Calculations on SrSi7P10 [P1] with r²SCAN yield a phonon cut-off frequency ν_max of 540 cm-1, a highest LO phonon frequency at Γ of 537 cm-1, an average phonon frequency of 302 cm-1, an equivalent Debye temperature for the first phonon frequency moment of 579 K, a widest gap in the phonon density of states of 29 cm-1 and a zero-point energy of 56.1 meV/atom. With r²SCAN, we obtain for CaCu2F8Sr [I-4, No. 82] a phonon cut-off frequency ν_max of 544 cm-1, a highest LO phonon frequency at Γ of 544 cm-1, an average phonon frequency of 246 cm-1, an equivalent Debye temperature for the first phonon frequency moment of 471 K, a widest gap in the phonon density of states of 24 cm-1 and a zero-point energy of 45.7 meV/atom.